compound & case & theory & remark & average Bader charge of the cations in cation plane 1 [e] & average Bader charge of the cations in cation plane 2 [e] & average Bader charge of the cations in cation plane 3 [e] & average Bader charge of the cations in cation plane 4 [e] & average Bader charge of the cations in cation plane 5 [e] & average Bader charge of the cations in cation plane 6 [e] \\
\hline
a shorted capacitor of polar (Pca21) Hf0.5Zr0.5O2 (111) between Rh(111) electrodes & 6 cation planes thick, ordered alloy, fcc Rh strained to fit the film, abrupt single-domain model, polarization counted from cubic fluorite, with 1 O removed for each outermost cation at its top interface, polarized away from the top interface, planes counted from the interface that the polarization points away from & r2SCAN+rVV10 & not checked against measurements & 2.20 & 2.67 & 2.67 & 2.67 & 2.67 & 2.53 \\
capacitor stack at 0 V (film: wurtzite Al0.67Sc0.33N (0001), both electrodes: Ru (0001)) & 8 cation planes thick, ordered alloy with zigzag chains of the rarer cation, hcp Ru strained to fit the film, abrupt single-domain model, with 1/3 N removed for each outermost cation at its top interface, polarized away from the top interface, planes counted from the interface that the polarization points away from & r2SCAN+rVV10 & not checked against measurements & 2.03 & 2.23 & 2.23 & 2.23 & 2.23 & 2.23 \\
shorted thin-film capacitor of wurtzite-structured Ga0.67Sc0.33N(0001) with Al-terminated IrAl(001) as top and bottom electrodes & 8 cation layers, ordered alloy with the minority cation in zigzag chains, CsCl-structure IrAl electrodes strained to the film's in-plane lattice, abrupt interfaces, single domain, layer 1 at the interface the polarization points away from & r2SCAN+rVV10 & not checked against measurements & 1.67 & 1.69 & 1.69 & 1.70 & 1.70 & 1.69 \\
a shorted capacitor of tetragonal (P4mm) BaTiO3 (001) between Pt(001) electrodes & 25 cation planes thick, ending in BaO, fcc Pt strained to fit the film, abrupt single-domain model, planes counted from the interface that the polarization points away from & r2SCAN+rVV10 & not checked against measurements & 1.50 & 2.27 & 1.57 & 2.28 & 1.56 & 2.28 \\